First-principles data

When O vacancy near the amorphous HfO$_2$/amorphous InGaZnO$_4$ interface (at a depth of 6.5 Å in amorphous InGaZnO$_4$ from interface 2, with 1 Ga, 1 In and 1 Zn nearest neighbors) is calculated with HSE (remark: one site in one model; the glass itself may hold the carrier; a nearby site is lower; a lower state of another sort isn't counted; a lower structure may be missing; this method missed its lab check), the ε(+2/0) − E$_{VBM}$, a-InGaZnO$_4$ is 2.15 eV, the thermodynamic transition level (+2/0), energy below the conduction band minimum of amorphous InGaZnO$_4$ is 0.47 eV, the ε(+2/0) − E$_{VBM}$, a-HfO$_2$ is 1.59 eV and the thermodynamic transition level (+2/0), energy below the conduction band minimum of amorphous HfO$_2$ is 3.96 eV.

We ran TASK on an O vacancy with 2 N in place of 2 O beside it near the interface of amorphous Al2O3 on amorphous InGaZnO4 (2.0 Å into the amorphous Al2O3 from interface 1) (remark: one site in one model; one charge is only metastable; the glass itself may hold the carrier; includes a wider rearrangement of the stack; the same calculation in HSE06 missed its lab check) and found that its ε(+4/+3) − E$_{VBM}$, a-InGaZnO$_4$ is -0.25 eV.

When an O vacancy with added H and F near the interface of amorphous SiO2 on amorphous InGaZnO4 (model 2) (6.6 Å into the amorphous InGaZnO4 from interface 1) is calculated with HISS (remark: one site in one model; the glass itself may hold the carrier; the same calculation in HSE06 missed its lab check), the ε(+2/0) − E$_{VBM}$, a-InGaZnO$_4$ is 3.53 eV.